First-principles data

In3Zn3Ag3Ti2Zr (Cmm2) by DFT (PBEsol) => energy of formation -0.2 eV per atom
Ba2CdTeO6 (R-3) by WC (remark: doubtful: it includes the strain energy of another functional's geometry) => energy of formation -2.0 eV per atom
WMoC (P-3m1) by DFT (PBEsol) => energy of formation -0.1 eV per atom
SiTeS4 (P2/m) by PET-MAD-S 1.6+D3(BJ) (machine-learned potential) => energy of formation -0.3 eV per atom
Ru4La2Si3GeN2 (Amm2) by r2SCAN meta-GGA => energy of formation -0.9 eV per atom
Al2InAu3 (P4/mmm) by HSE06 hybrid DFT => energy of formation -0.2 eV per atom
CuPt2LaSi2 (P-3m1) by OFR2 (remark: doubtful: it includes the strain energy of another functional's geometry) => energy of formation -0.9 eV per atom
Al4PAs2Sb (Pmm2) by r2SCAN meta-GGA => energy of formation -0.5 eV per atom
Au2RbKCs2P2 (Pm) by optB88-vdW => energy of formation -0.6 eV per atom
Sn2TeSe5S (Cm) by SCAN (remark: doubtful: it includes the strain energy of another functional's geometry) => energy of formation -0.2 eV per atom
Y4CdSe7 (Cm) by DFT-LDA => energy of formation -1.7 eV per atom
ZnCd5Se2Te4 (P3m1) by TM (remark: doubtful: the cell isn't fully relaxed) => energy of formation -0.4 eV per atom
Hg2Zn2SSe2Te (Pmm2) by DFT (PBEsol) => energy of formation -0.4 eV per atom
Cu3MgS2Te2 (R3m) by DFT-LDA (remark: doubtful: it includes the strain energy of another functional's geometry) => energy of formation -0.3 eV per atom
HgCuAgGeS4 (I-4) by MS1 (remark: doubtful: it includes the strain energy of another functional's geometry) => energy of formation -0.2 eV per atom
Sn2PtCaSi (I4mm) by MS1 => energy of formation -0.5 eV per atom
Cd3Sn2STe4 (R3m) by rMS-RPBEl => energy of formation -0.3 eV per atom
In2PSb (R3m) by DFT-LDA => energy of formation -0.1 eV per atom
CsAuCuTe2 (Cmme) by HSE06 hybrid DFT (remark: doubtful: it relaxed to a cell whose proportions differ from the given one's by over 8%) => energy of formation -0.5 eV per atom
niobium oxydiiodide (C2/m) by DFT (PBEsol) (remark: doubtful: it includes the strain energy of another functional's geometry) => energy of formation -1.5 eV per atom
Ca3BaGe8 (R32) by PET-MAD-S 1.6 (machine-learned potential) => energy of formation -0.4 eV per atom
Ir7Ag (P4/mmm) by r2SCAN meta-GGA => energy of formation 0.1 eV per atom
AuCu3F8 (C2/m) by r2SCAN+D3(BJ) (remark: not the ground state) => energy of formation -1.5 eV per atom
SnCaO2S (P4mm) by HSE06 hybrid DFT (remark: doubtful: it includes the strain energy of another functional's geometry) => energy of formation -1.9 eV per atom
Al2Zn3O6 (R3m) by DFT-LDA (remark: doubtful: it includes the strain energy of another functional's geometry) => energy of formation -2.4 eV per atom
AlGa2InAs4 (I-4) by DFT (PBEsol) => energy of formation -0.3 eV per atom
Ga2AuAgTe4 (P1) by DFT (PBEsol) => energy of formation -0.1 eV per atom
LiIn2AsTe2 (I-4m2) by HSE06 hybrid DFT => energy of formation -0.6 eV per atom
HgSn2Pb3Te6 (C2/m) by DFT (PBEsol) => energy of formation -0.3 eV per atom
AgAl2Sc3Se8 (R3m) by r2SCAN+D3(BJ)-ATM+SOC => energy of formation -1.4 eV per atom
Al2Si (P4/nmm) by DFT (PBEsol) => energy of formation 0.1 eV per atom
Cd2HgMgTe4 (Cm) by AM05 => energy of formation -0.4 eV per atom